crystal  symmetry  functional  bare Drude plasma energy [eV]  minimum Drude plasma frequency over polarization directions [eV]  energy of the lowest plasmon mode [eV]  −ε1/ε2 at 633 nm  solar absorptance of an opaque sample [%]  VLT (10 nm film) [%]
orthorhombic ZnPd2Ba2  Immm  DFT-r2SCAN  3.80  2.97  6.99  0.08  47  39